Computed values

Q: What does r²SCAN give for EuNi2As2 (I4/mmm)?
A: The field gradient Vzz (Eu) is -1.88 ×10²¹ V/m², the field gradient's asymmetry (Eu) is 0.00, the quadrupole coupling size (Eu) is 41.0 MHz, the highest NQR line (Eu) is 12.3 MHz, the field gradient Vzz (Ni) is 1.41 ×10²¹ V/m² and the field gradient's asymmetry (Ni) is 0.00.

Q: What does r²SCAN give for TiTa5C3 (C2/m, No. 12)?
A: The mean interband ε2 from 800 to 2500 nm is 25.

Q: What does r²SCAN+rVV10 give for Sr5YTe6 (C2/m, No. 12)?
A: The mean Bader basin volume (Sr) is 20.4 Å³, the mean Bader basin volume (Y) is 17.8 Å³ and the mean Bader basin volume (Te) is 50.4 Å³.

Task: estimate the r²SCAN+rVV10 result for C12H18O5 (Pc, No. 7).
Answer: volume 8.2 Å³ per atom